Q: What does optPBE-vdW give for tetragonal CaRhCoP2 (space group I-4m2) (remark: doubtful: it includes the strain energy of another functional's geometry)?
A: The formation energy is -0.84 eV/atom.